Compound  Space group  Method  Volume [Å³/atom]
ZrIr₃B₂ (zirconium iridium boride)  P6/mmm  PBE  13.1